- amorphous InGaZnO_x (In/Ga/Zn molar ratio 3/2/1), H atom (of a hydroxyl; nearest O at 0.995 and 1.76 Å; its O has Ga at 1.86 Å (which has 4 O), In at 2.19 Å (6 O)) at interstitial H (charge +1; as a hydroxyl; nearest metals Ga at 2.5 Å, In at 2.7 Å, Zn at 2.8 Å, Ga at 3.1 Å and In at 3.1 Å): HSE06 on r²SCAN geometries (remark: such values missed their lab check, which had only other elements; a learned potential made the glass; includes a lasting rearrangement of the glass) C_Q (e²qQ/h) of ²H 0.209 MHz, quadrupolar asymmetry 0.07
- amorphous InGaO_x (In/Ga = 2/1), H atom (of a hydroxyl; nearest O at 0.971 and 2.48 Å; its O has Ga at 2.04 Å (which has 6 O), In at 2.32 Å (5 O), In at 2.39 Å (6 O)) at interstitial H (charge +1; as a hydroxyl; nearest metals Ga at 2.4 Å, In at 2.6 Å, Ga at 2.9 Å, In at 2.9 Å and In at 3.1 Å): DFT-r2SCAN (remark: such values missed their lab check, which had only other elements; a learned potential made the glass) C_Q (e²qQ/h) of ²H 0.286 MHz, quadrupolar asymmetry 0.04
- low-density a-InGaZnO$_{4}$ model with ρ = 4.75 g·cm⁻³, H atom (neighbours Ga at 1.63 Å (which has 3 O), In at 2.25 Å (5 O); nearest O at 2.64 and 2.67 Å) at an O vacancy with one H 4.1 Å away (charge +1; as H on metal; the missing O was bonded to 2 Ga and 1 Zn; the metals nearest to the vacant site are Zn at 2.0 Å, Ga at 2.5 Å, Ga at 3.3 Å, In at 3.6 Å and In at 3.7 Å): DFT-r2SCAN (remark: such values missed their lab check, which had only other elements; a learned potential made the glass; includes a lasting rearrangement of the glass) C_Q (e²qQ/h) of ²H 0.053 MHz, quadrupolar asymmetry 0.35